bilayer of boron phosphide on WSSe (Se-W-S from the bottom) midway between AbA Bc and AbA Ca stacking, atomic planes listed from the bottom, A/B/C for anions, layers strained to share one in-plane unit cell | optB86b-vdW (remark: not checked against measurements; sensitive to the choice of valence shells) | energy relative to AbA Bc stacking: 26.73 meV per unit cell | distance from the top atomic plane of the lower layer to the bottom atomic plane of the upper layer: 3.453 Å